[HSE12] BGaP2Si4 (space group I-4): calculated band gap = 1.08 eV
[r2SCAN] Ir7Al3 (space group C2/m), -2% biaxial strain in the (010) plane: calculated band gap = 0.00 eV
[HSE06] Cd4Se5Zn (space group I-4), -3.6% biaxial (001) strain at constant perpendicular cell length: calculated band gap = 1.78 eV
[HSE06] Co2Ti5 (space group C2/c), at 15 gigapascals: calculated band gap = 0.00 eV
[HSE06] AsAu3KNa2P (space group Cm), Cm ordered phase: calculated band gap = 0.57 eV
[r2SCAN] WCrNi6 (space group Pmm2), +2% uniaxial strain along [010], other dimensions held: calculated band gap = 0.00 eV
[HSE06] Hg2MgSTe2 (space group P3m1): calculated band gap = 0.67 eV
[HSE03] CuAl2S3I (space group Cm), +4.5% uniaxial strain along [100]: calculated band gap = 2.47 eV